HfMoN2 (P-3m1, no. 164), (10-10) biaxial strain, ε = -1.6% | DFT-PBE | calculated band-gap energy 0.00 eV
NbSi4W (C2/m, no. 12) | WC | calculated band-gap energy 0.00 eV